Calculations on a two-dimensional structure of MoWS4 (in-plane uniaxial ε = +1.5%, ⊥ shortest lattice translation) with HSE06@PBE yield an electron affinity of 3.66 eV.
Calculations on a sheet of ZrMo2O8 with DFT (r2SCAN) yield an electron affinity of 5.50 eV.
Calculations on a sheet of SnGeBi4Te8 (+3.6% biaxial strain in its plane) with DFT (r2SCAN) yield an electron affinity of 4.73 eV.
Calculations on a sheet of PtTe2 with DFT (PBE) yield an electron affinity of 3.32 eV.